B2BeGe2O8 (I4_1/acd) was studied in r2SCAN, where its bulk modulus equals 266 GPa.
Within r2SCAN+U, Mg4O14W3 (C2/c) is found to have a shear modulus of 60 GPa and a Young's modulus of 157 GPa.
a pyrochlore Ca2O7Sb2(331) slab was studied in r2SCAN (remark: may be polar), where its surface energy equals 1.68 J/m2.
Ga2SbSe (P-3m1) was studied in r2SCAN+D4, where its net moment equals 0.00 μB/atom.
an AlGeLaO6Sr(210) slab (F-43m) was studied in r2SCAN, where its surface energy equals 1.67 J/m2.
CuNi2Ti (I4/mmm) was studied in r2SCAN, where its net moment equals 0.00 μB/atom.
H_i in C4NbTi4 (I4/m) was studied in r2SCAN, where its binding energy of one added H atom equals 0.72 eV, its volume that one added H atom takes up equals -0.1 Å³ and its change of the cell's net moment with one H atom added equals 0.00 μB.
The (001) surface of Ba5Hg3O (P4/mmm) was studied in r2SCAN, where its adsorption energy of whole NH3 in r2SCAN equals -0.52 eV.
a GeTaW2(001) slab (P4/nmm) was studied in r2SCAN, where its work function equals 4.54 eV.
Within r2SCAN+rVV10, ordered Na0.5Li0.5Ga2 (Immm) is found to have a bulk modulus of 47 GPa.
Within r2SCAN+U+rVV10, BaCuO2 (Cmcm) is found to have a shear modulus of 37 GPa and a Young's modulus of 97 GPa.
F6RbW (R-3) was studied in HSE06, where its theoretical least direct gap equals 2.12 eV and its theoretical band gap with spin-orbit coupling equals 1.95 eV.
Ni2PtS (I4/mmm) was studied in r2SCAN, where its volume equals 15.3 Å³/atom.
Within r2SCAN, BeCN2 (Cmc2_1) is found to have a density of 2.70 g/cm³, an energy above competing phases of -82 meV/atom and a cohesive energy of 5.84 eV/atom.
a HN2O2PRa2(001) slab (Pnma) was studied in r2SCAN+rVV10, where its semilocal ionisation energy equals 2.78 eV and its semilocal electron affinity equals -0.86 eV.
Mn5O15Ta4 (P3c1) was studied in HSE06, where its volume equals 11.4 Å³/atom.